ωB97M-V//ωB97X-D3(BJ) gives the protonolysis reaction Ti(CH3O)I3(g) + CH3OH(g) → Ti(CH3O)2I2(g) + HI(g) (remark: this method missed its lab check on transition metals' reaction enthalpies) a 298 K reaction enthalpy of -20.1 kJ/mol, a ΔG_r at 1 bar and 100 °C of -19.2 kJ/mol, a ΔG_r at 1 bar and 200 °C of -18.8 kJ/mol, a ΔG_r at 1 bar and 300 °C of -18.4 kJ/mol and a ΔG_r at 1 bar and 400 °C of -18.0 kJ/mol.

r2SCAN-D4//ωB97X-D3(BJ) gives the insertion SnCl2(g) + SiHCl(g) → Sn(SiHCl2)Cl(g) a 298 K reaction enthalpy of -167.9 kJ/mol.

ωB97M-V//ωB97X-D3(BJ) gives the vapor-phase conversion of RuHCl(CO)3 and SiH4 into RuH2(CO)3 and SiH3Cl by exchange of ligands (remark: not checked against measurements) a 298 K reaction enthalpy of 4.4 kJ/mol, a ΔG_r at 1 bar and 100 °C of -1.6 kJ/mol, a ΔG_r at 1 bar and 200 °C of -3.6 kJ/mol, a ΔG_r at 1 bar and 300 °C of -5.7 kJ/mol and a ΔG_r at 1 bar and 400 °C of -7.9 kJ/mol.

ωB97M-V//ωB97X-D3(BJ) gives the protolysis AlH(CH3)2 + CH3C(O)OH → AlH(CH3C(O)O)(CH3) + CH4 (gas phase) a 298 K reaction enthalpy of -219.6 kJ/mol, a ΔG_r at 1 bar and 100 °C of -201.3 kJ/mol, a ΔG_r at 1 bar and 200 °C of -196.5 kJ/mol, a ΔG_r at 1 bar and 300 °C of -191.7 kJ/mol and a ΔG_r at 1 bar and 400 °C of -186.8 kJ/mol.

ωB97M-V//ωB97X-D3(BJ) predicts that the gas-phase reaction MoCl5 + SiH3OH → Mo(OSiH3)Cl4 + HCl (second reactant: a molecular model of a lone silanol, in its smallest model; surface modeled: silica) (remark: not checked against measurements) has a 298 K reaction enthalpy of -44.4 kJ/mol, a ΔG_r at 1 bar and 100 °C of -36.6 kJ/mol, a ΔG_r at 1 bar and 200 °C of -34.2 kJ/mol, a ΔG_r at 1 bar and 300 °C of -31.8 kJ/mol and a ΔG_r at 1 bar and 400 °C of -29.4 kJ/mol.

CCSD(T)//ωB97X-D3(BJ) predicts that the protolysis RuOF4 + CH3CH(CH3)OH → RuO(CH3CH(CH3)O)F3 + HF (gas phase) (remark: the same calculation in ωB97M-V missed its lab check on transition metals' reaction enthalpies) has a 298 K reaction enthalpy of -72.1 kJ/mol.

PBE0-D3(BJ)//ωB97X-D3(BJ) predicts that the insertion VCl4(g) + SiCl2(g) → V(SiCl3)Cl3(g) (remark: the same calculation in ωB97M-V missed its lab check on transition metals' reaction enthalpies) has a 298 K reaction enthalpy of -138.7 kJ/mol.

r2SCAN-D4//ωB97X-D3(BJ) gives the gas-phase ligand exchange RhCl3 + Si(CH3)3(N(CH3)2) → Rh(N(CH3)2)Cl2 + SiCl(CH3)3 (remark: not checked against measurements; a ground state's spin is unsure) a 298 K reaction enthalpy of -122.5 kJ/mol.

ωB97M-V//ωB97X-D3(BJ) gives the gas-phase abstraction Sc(Me-amd)Cp2 + CH3 → Sc(CH3NC(CH3)NCH2)Cp2 + CH4 (Me-amd: N,N'-dimethylacetamidinate) (remark: this method missed its lab check on transition metals' reaction enthalpies) a 298 K reaction enthalpy of -81.9 kJ/mol, a ΔG_r at 1 bar and 100 °C of -76.0 kJ/mol, a ΔG_r at 1 bar and 200 °C of -74.8 kJ/mol, a ΔG_r at 1 bar and 300 °C of -73.6 kJ/mol and a ΔG_r at 1 bar and 400 °C of -72.5 kJ/mol.

ωB97M-V//ωB97X-D3(BJ) predicts that the gas-phase abstraction Ti(CH3CH(CH3)O)4 + CH3 → Ti(CH3CH(CH2)O)(CH3CH(CH3)O)3 + CH4 (remark: this method missed its lab check on transition metals' reaction enthalpies) has a 298 K reaction enthalpy of -9.2 kJ/mol, a ΔG_r at 1 bar and 100 °C of -9.1 kJ/mol, a ΔG_r at 1 bar and 200 °C of -9.1 kJ/mol, a ΔG_r at 1 bar and 300 °C of -9.1 kJ/mol and a ΔG_r at 1 bar and 400 °C of -9.1 kJ/mol.

PW6B95-D3(BJ)//ωB97X-D3(BJ) predicts that the gas-phase protolysis Rh(EtCp)(chd) + HCl → Rh(chd)Cl + EtCpH (EtCpH: 1-ethylcyclopentadiene, chd: 1,3-cyclohexadiene) (remark: the same calculation in ωB97M-V missed its lab check on transition metals' reaction enthalpies) has a 298 K reaction enthalpy of 88.9 kJ/mol.

ωB97M-V//ωB97X-D3(BJ) (ωB97X-V for some structures) predicts that the gas-phase protolysis Ru(Me-amd)2(CO)2 + HI → Ru(Me-amd)I(CO)2 + HMe-amd (HMe-amd: N,N'-dimethylacetamidine, Me-amd: N,N'-dimethylacetamidinate) (remark: this method missed its lab check on transition metals' reaction enthalpies) has a 298 K reaction enthalpy of -6.5 kJ/mol, a ΔG_r at 1 bar and 100 °C of -25.7 kJ/mol, a ΔG_r at 1 bar and 200 °C of -32.2 kJ/mol, a ΔG_r at 1 bar and 300 °C of -38.8 kJ/mol and a ΔG_r at 1 bar and 400 °C of -45.6 kJ/mol.